formula & space group & theory & volume per atom [A^3/atom] \\
\hline
Na2YAuCl6 & Fm-3m & PET-MAD-S 1.6 (machine-learned potential) & 29.8 \\